{"compound": "MgNaAgSnS4", "space_group": "I-4", "method": "r2SCAN+D3(BJ)", "cell volume per atom [A^3/atom]": 24.4}
{"compound": "PdIrGe₄", "space_group": "P4/mmm", "method": "DFT-r2SCAN", "cell volume per atom [A^3/atom]": 17.5}